Simulation summary

MACE-MPA-0 (machine-learned potential) run on AgAuSn in F-43m, neutral Sn vacancy, 24-atom cell, from the pure elements finished: E_form = 1.55 eV
r2SCAN run on monoclinic SnAuPd3 (001) surface in C2/c, t_film = 4.6 Å finished: electron work function = 4.95 eV
PBEsol run on tetragonal Mn3Si4 in I4/mmm, Zn dopant on a Si site (next to 8 Mn and 6 Si), 1 out of 20 finished: substitution energy = 1.25 eV
PBEsol run on rhombohedral BiSn3Te4 (10-10) surface in R-3m, t_film = 4.0 Å (remark: doubtful: the cells may differ in a second way, such as a distortion that only some of them made, so their differences needn't come from the stated change) finished: electron work function = 4.84 eV
vdW-DF2 run on Sr2Cu2ZrSe5 in C2/m, neutral Cu vacancy, 30-atom cell, from the pure elements (remark: doubtful: it includes the strain energy of another functional's geometry) finished: E_form = -0.21 eV
HSE06 run on Cs2InCrI6 in Fm-3m (remark: not the ground state) finished: mean atomic volume = 44.2 Å³/atom
PBEsol run on PtCu3 in Pm-3m, Ca substituting for Cu, 1 in 24 finished: substitution energy = -0.04 eV
PBEsol run on rhombohedral V2Mg2CaO8 in R3m finished: median energy of optical excitations = 6.698 eV
r2SCAN run on Al7Ga2W2, slab model of the (010) surface, with a thickness of about 12 Å, orientation given in the ordered crystal's own axes finished: D(E) averaged from about 0.2 eV below to about 0.2 eV above EF = 0.465 states/eV per atom
HSE06 run on monoclinic SrSbS2I (110) surface in P21/m, t_film = 12.6 Å finished: nearest-neighbor distance averaged over all atoms = 2.699 Å, height difference between the highest and lowest nuclei in the film = 11.47 Å, shortest interatomic distance = 2.372 Å
rev-vdW-DF2 run on Mo2S2SeTe in P3m1, neutral Se-on-Mo antisite (next to 3 S and 3 Te), 24-atom cell, from the pure elements finished: E_form = 4.41 eV
r2SCAN-L run on orthorhombic PdCrAs in Pnma finished: D(E) averaged from about 0.4 eV below to about 0.4 eV above EF = 0.365 states/eV per atom, spin polarization around the Fermi energy = 36.19 %, highest spin moment of any atom = 3.349 Bohr magnetons
r2SCAN+SOC run on orthorhombic IrZrSi (100) surface in Pnma, t_film = 6.5 Å finished: electron work function = 4.66 eV
r2SCAN run on tetragonal Pt2MnTa in P4/mmm, neutral Pt-on-Mn antisite defect, periodic cell with 32 atoms finished: D(E) averaged from about 0.4 eV below to about 0.4 eV above EF = 0.426 states/eV per atom, spin polarization around the Fermi energy = -41.62 %, net magnetic moment of the simulation cell (spin only) = 12.87 Bohr magnetons, highest spin moment of any atom = 3.195 Bohr magnetons
PET-OMat-S (machine-learned potential) run on Rh7Co2 in P-31m, neutral Rh vacancy (next to 2 Co and 10 Rh), 27-atom cell, Rh-rich (remark: not the ground state) finished: E_form = 1.92 eV
HSE06 run on monoclinic In2ScN3 in Cc, Pb dopant on an In site (site 2 of 2), 1 out of 12 finished: computed widest gap in the density of states around EF = 1.829 eV, computed energy gap between occupied and unoccupied states = 0.000 eV